Computed values

At the ωB97X-D3(BJ) level, the gas-phase reaction MoH2Cp2 + cyclo[NHSiH2NHSiH2] → MoH(cyclo[NSiH2NHSiH2])Cp2 + H2 (second reactant: a molecular model of a silazane ring of two Si; surface modeled: silicon nitride) shows a reacting Mo-H bond length in reactant 1 of 1.67 angstrom, a first-reactant Mayer bond order for the Mo–H bond that undergoes reaction of 0.84 and a q(Mo) (Hirshfeld, reactant 1) of 0.35 e. At the ωB97X-D3(BJ) level, the reactant complex of the gas-phase reaction MoH2Cp2 + Si(NH2)(OSiH3)3 → MoH(NH2)Cp2 + SiH(OSiH3)3 (singlet; second reactant: a molecular model of an amino group on oxide; surface modeled: silicon oxynitride) shows a Mo–H distance (bond broken in the reaction) of 1.67 angstrom, a Mayer bond order for the molybdenum–hydrogen bond that undergoes cleavage in the reaction of 0.80, a Si–N distance (bond broken in the reaction) of 1.69 angstrom, a Mayer bond order for the silicon–nitrogen bond that undergoes cleavage in the reaction of 1.35, a d(Mo–N) for the bond formed by the reaction of 3.98 angstrom and a Mo–N Mayer BO (bond made in the reaction) of 0.00. According to ωB97X-D3(BJ), the transition state of the gas-phase protolysis MoH2Cp2 + (CH3)2NNH2 → MoH(CH3N(CH3)NH)Cp2 + H2 (on the singlet potential energy surface) has a breaking Mo–H bond length of 2.42 angstrom, a breaking-bond Mo-H MBO of 0.71, a breaking H–N bond length of 1.08 angstrom, a breaking-bond H-N MBO of 0.73, a bond-forming Mo···N distance of 2.22 angstrom and a Mayer bond order between the bond-forming Mo and N atoms of 0.44.